First-principles data

* one Al-for-Si substitution 1.9 Å deep in NbSi<sub>2</sub>(10-12) with Si termination: RPBE on rescaled rev-vdW-DF2 geometries (remark: the same calculation in rev-vdW-DF2 missed its lab check on pure metals) E<sub>sub</sub> (Al replacing Si, solid Al and Si as references) 0.57 eV, seg. energy (ref. like site at depth 4.1 Å, negative favors this site) 0.22 eV
* Sb in place of one Si atom 0.6 Å below the Ni-terminated δ-Ni2Si(100) surface, axes b < a < c, Sb relaxes off the site: BEEF-vdW on rescaled rev-vdW-DF2 geometries (remark: the same calculation in rev-vdW-DF2 missed its lab check on pure metals; the clean slab may be magnetic) ΔE<sub>sub</sub> (Sb from SbH<sub>3</sub>(g) − 3/2 H<sub>2</sub>(g), Si to Si(s)) -1.42 eV
* S in place of one Nb atom 2.2 Å below the Nb(110) surface: BEEF-vdW on rescaled rev-vdW-DF2 geometries (remark: the same calculation in rev-vdW-DF2 missed its lab check on pure metals; a whole plane shifted sideways, so it may depend on the slab's size) ΔE for host + H<sub>2</sub>S(g) → host with S replacing one Nb + H<sub>2</sub>(g) + Nb(s) -0.17 eV, seg. energy (ref. like site at depth 4.6 Å, negative favors this site) 0.09 eV
* Sb_Co in CoSi<sub>2</sub>(111) (Si-terminated, site depth 3.8 Å): r2SCAN+rVV10 on rescaled rev-vdW-DF2 geometries (remark: the same calculation in rev-vdW-DF2 missed its lab check on pure metals; the thin clean slab is slightly more stable with its upper planes slid; metastable, as a structure with a displaced host atom lies lower) substitution energy of Sb for Co (Sb referenced to gas-phase SbH<sub>3</sub> minus 3/2 H<sub>2</sub>, Co to ferromagnetic bulk Co) 2.37 eV
* substitutional carbon impurity on a host site 0.7 Å below the stepped (211) face of iridium, C shifts off the site during geometry optimization: RPBE on rescaled rev-vdW-DF2 geometries (remark: the same calculation in rev-vdW-DF2 missed its lab check on pure metals; metastable, as a structure with a displaced host atom lies over 1 eV lower) substitution energy of C for Ir (C referenced to gas-phase CH<sub>4</sub> minus 2 H<sub>2</sub>, Ir to solid Ir) 3.56 eV, seg. energy (ref. like site at depth 4.6 Å, negative favors this site) -0.76 eV
* Zn_Al in RuAl(100) (Al-terminated, top-plane site): r2SCAN+rVV10 on rescaled rev-vdW-DF2 geometries (remark: the same calculation in rev-vdW-DF2 missed its lab check on pure metals) E<sub>sub</sub> (Zn replacing Al, solid Zn and Al as references) 0.82 eV, seg. energy (ref. like site at depth 5.8 Å, negative favors this site) -1.00 eV
* N in place of one Si atom in the top plane of the Si-terminated hexagonal MoSi2(10-11) surface, N shifts off the site during geometry optimization: RPBE on rescaled rev-vdW-DF2 geometries (remark: the same calculation in rev-vdW-DF2 missed its lab check on pure metals) ΔE<sub>sub</sub> (N from NH<sub>3</sub>(g) − 3/2 H<sub>2</sub>(g), Si to Si(s)) 1.32 eV, seg. energy (ref. like site at depth 4.5 Å, negative favors this site) -2.73 eV
* Si-terminated C54-TiSi<sub>2</sub>(111) slab with one W-for-Si substitution in its top atomic layer, indices refer to a cell with a < b < c: BEEF-vdW on rescaled rev-vdW-DF2 geometries (remark: the same calculation in rev-vdW-DF2 missed its lab check on pure metals; the clean surface is partly reconstructed) E<sub>sub</sub> (W replacing Si, solid W and Si as references) 2.56 eV, seg. energy (ref. like site at depth 4.4 Å, negative favors this site) 0.60 eV
* single tin solute atom on a substitutional site 4.6 Å below the (100) surface of molybdenum: rev-vdW-DF2 (remark: this method missed its lab check on pure metals) formation energy of substitutional Sn on the Mo site (relative to bulk solid α-Sn and Mo) 1.05 eV
* NiSi(010) slab with one W atom substituted at the Ni site 0.1 Å below its Ni/Si-terminated surface, lattice constants ordered b < a < c: rev-vdW-DF2 (remark: this method missed its lab check on pure metals) energy to replace one nickel atom with tungsten, using solid tungsten and ferromagnetic solid nickel as reservoirs 2.11 eV, seg. energy (ref. like site at depth 5.0 Å, negative favors this site) -0.08 eV
* Si_Al in Al<sub>3</sub>Ti(110) (Al-terminated, top-plane site): rev-vdW-DF2 (remark: this method missed its lab check on pure metals) E<sub>sub</sub> (Si replacing Al, solid Si and Al as references) -0.28 eV, seg. energy (ref. like site at depth 5.4 Å, negative favors this site) -0.08 eV
* substitutional Ni at the Sc site 2.6 Å below the Al/Sc-terminated Al<sub>3</sub>Sc(111) surface: BEEF-vdW on rescaled rev-vdW-DF2 geometries (remark: the same calculation in rev-vdW-DF2 missed its lab check on pure metals) formation energy of substitutional Ni with respect to elemental solid Sc and ferromagnetic bulk Ni 1.41 eV, seg. energy (ref. like site at depth 4.9 Å, negative favors this site) -0.45 eV